Calculated properties

amorphous 1:1:4 indium-gallium-zinc oxide, metal with a share of the trapped electrons at an O vacancy holding one H (charge -1; with two electrons trapped on metals)
functional: r2SCAN meta-GGA
remark: such values missed their lab check; a learned potential made the glass; some sites may ionize in a larger cell; some sites include a lasting rearrangement of the glass; most sites are probably less stable than at charge +1
average magnitude of C_Q(⁷¹Ga) over 7 such Ga sites: 21.9 MHz
minimum magnitude of C_Q(⁷¹Ga) over 7 such Ga sites: 16.9 MHz
magnitude of the strongest ⁷¹Ga NMR quadrupolar coupling C_Q among 7 such Ga sites: 29.6 MHz
site-to-site variation (1σ) in the magnitude of the ⁷¹Ga nuclear quadrupole coupling constant C_Q among 7 gallium sites: 4.6 MHz

amorphous Y2Si2O7, reaction Si-O + NH3 → Si-NH2 + H-O of one molecule with one Si-O bond, at one 1.61 Å bond picked for a low transition state, with the attacked Si bonded to 4 O, and the leaving O to 1 Si and 2 Y at angles of 88° and 141° to the bond
functional: transition-state theory on r²SCAN+rVV10
remark: not checked against measurements; a learned potential made the glass; other bonds change too; may be several orders of magnitude too high; the search is unsure in glasses with a metal; the highest of 2 saddles; includes the molecule's move from another atom, where it may react more easily; the attacked bond doesn't fully break; no tunnelling or back reaction
log10 rate coefficient (s⁻¹, molecule already at the bond, 25 °C): -5.4

reaction Pt(CH3)3(Cp)* → Pt(CH2)(CH3)2(Cp)* + H* on Pt(111)
functional: rev-vdW-DF2
remark: this method puts whole depositions too far uphill; an adsorbate's ring lies on the surface, and has nearly left its metal
reaction energy for separately adsorbed reactants and products: -1.63 eV

NH2/NH-terminated β-Si3N4(0001) (6.0 and 6.0 nm⁻², respectively), reaction Al-N-H* + AlMe3 → Al-N-AlMe2* + CH4 (next cycle's ligand exchange; following N-H* + AlMe3 → N-AlMe2* + CH4 and then N-AlMe2* + NH3 → N-AlMe(NH2)* + CH4 and then N-AlMe(NH2)* + NH3 → N-Al(NH2)2* + CH4; the grafted Al is bonded to one N and two NH2 of the surface), in-plane supercell area of 1.50 nm²
functional: HSE06-D3(BJ)//r²SCAN+rVV10
remark: not checked against measurements; other bonds change too
energy of reaction ΔE_r (reactants and products both separated): -2.38 eV
reaction energy from isolated reactants to adsorbed products (before desorption): -2.59 eV
E_des of the gas-phase product: 0.21 eV

solid Ti(C12H28N2Si2)2 (C12H28N2Si2 has SMILES C[Si](C)(C)[N-]C1CCCCC1[N-][Si](C)(C)C), P31 molecular solid, Z(prim) = 3, packing assumed isostructural with the Zr analogue (hypothetical)
functional: PBE0-D4//rev-vdW-DF2
remark: the same calculation in rev-vdW-DF2 missed its lab check on differences between like compounds
ΔE_sub (static, no vibrations): 122.1 kJ/mol
molar enthalpy of sublimation at T = 298 K, taken as the electronic sublimation energy minus 2RT: 117.2 kJ/mol
dispersion component (D4) of the static energy of sublimation: 147.5 kJ/mol

a 6-atom Au cluster on monolayer 1T-SnS2, lowest flat-lying form
functional: r²SCAN+rVV10
shortest Au-Au bond length in the cluster: 2.65 Å
shortest bond length to surface S: 2.39 Å
net atomic charge summed over the cluster, Bader method: 0.11 e
Σm_Hirshfeld over the cluster atoms (spin only): 0.0 Bohr magnetons
cluster/support interaction energy with the isolated cluster kept at its adsorbed geometry (positive for attraction): 2.79 eV

gas-phase dissociation BCpMe2 → BCpMe + CH3
functional: CCSD(T)//ωB97X-D3(BJ)
remark: not checked against measurements
BDE at 0 K: 4.16 eV

5-atom Fe cluster on clean Si(100), p(2×2) asymmetric-dimer reconstruction
functional: r²SCAN+rVV10
remark: this method missed its lab check; reactions weren't searched for, so a lower one may exist
energy of a surface-bond-breaking form relative to the ground-state intact form: -0.28 eV

interstitial oxygen near the interface between SiO2 and Si(111), depth 0.6 Å in Si (interface 1), bonded to 2 Si in charge state 0 and to 2 Si in charge state -2
functional: HSE06 hybrid DFT
remark: one site in one model
total spin magnetisation in charge state 0: 0.00 Bohr magnetons
nearest-neighbor distance of the O atom, to Si, charge state 0: 1.622 Å
intrinsic atomic orbital (IAO) partial charge of O in charge state 0: -0.89 e

TS1 for Si–N bond cleavage in SiF3-NHSi(CH3)3 (SiCN cluster model) by aqueous OH⁻, 3 further explicit waters, etchant at 1 mol/L, associative path; at this point: Si-O forms and H transfer
functional: B3LYP-D4/C-PCM
Si-N bond distance (bond to the leaving group): 1.659 Å
abs(ν_imag): 66 cm^-1
r(Si–O, forming): 2.675 Å
bond angle between the attacking and departing groups: 81 degrees

substitutional Na on the Ru site in amorphous Ru70Ta30, avg. over sites
functional: PBEsol on r²SCAN geometries
remark: not checked against measurements; a learned potential made the glass; only 1 site gave a value; sites were chosen for an easy hop of the host's atom
binding energy to a neighboring Ru vacancy (positive = attractive): 0.46 eV
E_m (hop into adjacent Ru vacancy): 0.16 eV

the gas-phase oxidative addition Pt(CH3)2 + H2S → PtH(CH3)2(SH)
functional: transition-state theory with Eckart tunneling on PBE0-D3(BJ)//ωB97X-D3(BJ)
remark: the same calculation in ωB97M-V missed its lab check on rates; overstated, as the saddle lies below the reactants; may be far slower at low pressure
decadic logarithm of the reaction rate constant in cm³ per molecule per second at 100 °C in the high-pressure limit: -9.4
decadic logarithm of the reaction rate constant in cm³ per molecule per second at 200 °C in the high-pressure limit: -9.4
decadic logarithm of the reaction rate constant in cm³ per molecule per second at 300 °C in the high-pressure limit: -9.5
decadic logarithm of the reaction rate constant in cm³ per molecule per second at 400 °C in the high-pressure limit: -9.8

amorphous Al2O3 with 7.2 OH/nm², band of the bend of OH bonded to three Al (the higher in wavenumber of 2 such; one mode per cell) at the reacting site before the step O-H* + HfCl4 → O-HfCl3* + HCl, in-plane cell area of 1.1 nm²
functional: r²SCAN+rVV10
remark: such values missed their lab check in r2SCAN+rVV10; one small patch, and a learned potential made the glass; other bonds also changed, which the equation doesn't show
ω_harm: 1414 cm^-1
harmonic frequency with H replaced by D: 1030 cm^-1

Sn-substituted Pca2₁ ZrO2, 6.25% of cation sites, (111)-oriented film at -2% biaxial strain, single Zr30Sn2O64 special quasirandom structure
functional: r²SCAN+rVV10
effective coordination of Sn atoms: 6.7
d_mean(Sn), bond length: 2.111 Å
effective coordination of Zr atoms: 6.8
d_mean(Zr), bond length: 2.133 Å
effective coordination of O atoms: 3.4
d_mean(O), bond length: 2.130 Å

aqueous-phase Si–O bond cleavage by H2O, aided by H3PO4, in the SiO_xN_y model cluster Si(OH)3-OSi(NH2)3, 3 additional explicit water molecules, 1 M etchant, associative mechanism
functional: ωB97M-V/C-PCM//B3LYP-D4
remark: this method missed its lab check
G_rel of the reactant complex (RC) at 25 °C, with the infinitely separated reactants set to zero: -21.3 kJ/mol
Gibbs energy change at 25 °C on going from the separated reactants to transition state 1 (Si-O formation accompanied by 2 H transfers): 52.5 kJ/mol
G_rel of the 1st intermediate (adduct, T = 25 °C, referenced to separated reactants): 32.8 kJ/mol
relative Gibbs energy of the adduct INT2 (25 °C, separated reactants as zero): 74.6 kJ/mol
product-complex free energy at 25 °C, referenced to the free reactants: 1.0 kJ/mol

the reaction H2* → 2 H* on Al/Sc-terminated Al3Sc(111) precovered with 6.0 I per nm², 1.16 nm² cell
functional: optB88-vdW//rev-vdW-DF2
remark: the same calculation in rev-vdW-DF2 missed its lab check on clean surfaces' barriers; it binds differently on the clean surface
transition-state energy relative to that on the clean surface, both referenced to the gas phase: 0.23 eV